Simulation summary

- Nb$_{5}$Mo$_{5}$Si$_{6}$ (No. 8): r2SCAN meta-GGA Si–Si nearest-neighbor distance 2.49 angstrom, Nb–Nb nearest-neighbor distance 2.50 angstrom, shortest Mo–Si bond length 2.54 angstrom, shortest Nb–Si bond length 2.57 angstrom
- BaSr2Zn2Ge2 (R-3m): r2SCAN+rVV10 net magnetization 0.0 Bohr magnetons per atom
- C$_{5}$H$_{9}$NOS (No. 14): r2SCAN+rVV10 electron band mass 3.30 m_0
- Li$_{2}$AmN$_{2}$ (No. 164): HSE06 hybrid DFT theoretical band gap in one spin channel 4.63 eV